First-principles data

| crystal | system | theory | remark | net Nb growth per cycle (100 °C) [atoms/nm²] | net Si growth per cycle (100 °C) [atoms/nm²] | net Nb growth per cycle (200 °C) [atoms/nm²] | net Si growth per cycle (200 °C) [atoms/nm²] |
|---|---|---|---|---|---|---|---|
| thermal atomic layer deposition of NbSi2 on the silicon-terminated (10-12) surface of NbSi2 from Nb(N(CH3)2)5, SiCl4 and H2 pulsed in that order | doses: 10 Pa for 2 s then 100 Pa for 10 s then 100 Pa for 10 s, with 5 s purges | a mean-field microkinetic model on r2SCAN+rVV10//rev-vdW-DF2 (worse than guessing on published processes) | this model missed its lab check; growth from the precursor alone may be false; the model has no sink for the precursor's carbon, so any that stays limits growth; some by-products' volatility is assumed; saturation is unsure, as dense layers rebuild the surface; no growth of NbSi2, with solid Si3N4 favoured; that may be false, as this functional puts deposition too far uphill | 0.00 | 0.00 | 0.00 | 0.00 |